Computed values

Sr2PtHfO6 (P21/c) by DFT-r2SCAN => computed lowest direct energy gap with spin–orbit effects 2.15 eV
TlHgBr3 (P21/m) by r2SCAN+rVV10 => computed lowest direct energy gap with spin–orbit effects 2.41 eV
Ca4BiNTe (Cmcm) by r2SCAN+rVV10 => computed lowest direct energy gap with spin–orbit effects 1.03 eV
Rb3Bi2Br3Cl6 (P321) by r2SCAN+rVV10 => computed lowest direct energy gap with spin–orbit effects 2.33 eV
K5PaTe5 (C2/m) by r2SCAN+rVV10 => computed lowest direct energy gap with spin–orbit effects 1.04 eV
K2NaIrBr6 (R-3) by r2SCAN+rVV10 => computed lowest direct energy gap with spin–orbit effects 1.69 eV
Rb3TaF8 (P63mc) by DFT-r2SCAN => computed lowest direct energy gap with spin–orbit effects 4.43 eV
Ag2Mg3I8 (C2/m) by r2SCAN+rVV10 => computed lowest direct energy gap with spin–orbit effects 2.97 eV
KLiThBr6 (P-31c) by r2SCAN+rVV10 => computed lowest direct energy gap with spin–orbit effects 4.34 eV
Sr6Te3Se2S (C2/m) by r2SCAN+rVV10 => computed lowest direct energy gap with spin–orbit effects 2.06 eV
Cu2In2Hf3Se8 (C2/m) by DFT-r2SCAN => computed lowest direct energy gap with spin–orbit effects 0.85 eV
Cs2K3NpS6 (C2/m) by r2SCAN+rVV10 => computed lowest direct energy gap with spin–orbit effects 0.42 eV